With HSE06 ΔSCF on r²SCAN+rVV10 geometries, we obtain for a surface Al atom (bonded to 3 O, and to O of the adsorbate; 0.5 Å above the adsorbate-free surface's top heavy atom) beside intact adsorbed CF3COOH on bare, unpassivated (0001) surface of the α polymorph of Al2O3 (adsorption density 0.73 nm⁻²) (remark: its lab check passed, but had no case like this; its calibration, in a metal, may not carry over; at best metastable, as a reacted form is lower; a bond of the surface opens) a core-level Al 2p3/2 binding energy (from the vacuum level of the adsorbate-free surface, calibrated to one measured line) of 78.62 eV.